DFT results

Calculations on C18H10S4 [P-1] (under 6 GPa) with PET-OMAD-S+D3(BJ) (machine-learned potential) yield a cell volume per atom of 9 Å3/atom. With PBE0, we obtain for ZrSnS2Se2 [P-3m1] a calculated smallest valence-to-conduction band gap at the same k-point of 2.728 eV. With HSE06 hybrid DFT, we obtain for TiHgS2 [R-3m] a calculated band gap of 0.0 eV. With r2SCAN meta-GGA, we obtain for Co2Pt3Ni2 [I4mm] (uniaxially strained by +2.4% along [110], zero transverse strain) (remark: doubtful: the cells may be in different spin or electronic states, so their differences needn't come from the stated change) a shortest Co nearest-neighbour distance of 2.437 Å. Calculations on NbAu2 [P6/mmm] (under biaxial strain of -3% in the (11-20) plane) with DFT (PBEsol) yield a calculated band gap of 0.0 eV. With DFT (PBEsol), we obtain for Fe5Pt4Ni [P4/mmm] a C13 of 162.2 GPa, a C33 of 329.4 GPa, a C44 of 127.5 GPa, a max. atomic spin moment ms of 2.880 μB, a Poisson's ratio (Hill) of 0.293 and a longitudinal sound velocity vl (polycrystalline) of 5.101 km s⁻¹. Calculations on GeSiCSn [I2_12_12_1] (uniaxial strain ε = +1% along [010]) with AM05 yield a calculated smallest valence-to-conduction band gap at the same k-point of 0.866 eV. With r2SCAN meta-GGA, we obtain for Nb4W2CoNi [R-3m] a cell volume per atom of 16 Å3/atom. Calculations on Cs2Hg2Br2I3Cl [Pm] (uniaxial strain ε = -1.6% along [001]) with SOGGA yield a calculated band gap of 2.1 eV. With DD-PBE0, we obtain for Hg2Zn5S7 [I-4m2] (under biaxial strain of -2% in the (001) plane) a calculated smallest valence-to-conduction band gap at the same k-point of 1.727 eV. With DFT (PBEsol), we obtain for NiRuF6 [P312] (uniaxial strain ε = -3% along [1-100]) a net spin moment of 0.5 μB per atom. Calculations on Al2B2P3Sb [P3m1] with OFR2 yield an enthalpy of formation of -0.1 eV/atom.